When Nb2PtAg3 [Pmm2] is calculated with vdW-DF-cx (remark: doubtful: it includes the strain energy of another functional's geometry), the formation energy is -0.01 eV/atom.
We ran LAK on BaMgAgGa [R3m] (+1.2% uniaxial strain along [0001]) and found that its DOS within ~0.2 eV of E_F is 0.596 states/eV per atom and its average Fermi velocity is 3.807 10⁵ m/s.